DFT results

Within r²SCAN+U shifted to the HSE06 gap, Cs3Co2F9 [C2/c] is found to have a refractive index n (λ → ∞) of 1.56, a high-frequency dielectric constant ε_∞ of 2.42, a refractive index n (λ = 589 nm) of 1.57, a static electronic birefringence of 0.033, a birefringence (λ = 589 nm) of 0.037 and an Abbe number (ν_d) of 40.

Zn3Au6Ag2 [C2/m] was studied in r2SCAN meta-GGA, where its real part of the dielectric constant at a wavelength of 633 nm equals -18 and its ε_2 at 633 nm equals 6.3.

Pa2Se2S [R-3m] was studied in HSE06 hybrid DFT, where its calculated band gap E_g equals 0.00 eV.

Within r²SCAN+U, CrCoLa2O6 [R-3] is found to have a m_h* (ab plane) of 4.9 m0 and a hole effective mass along [001] of 3.0 m0.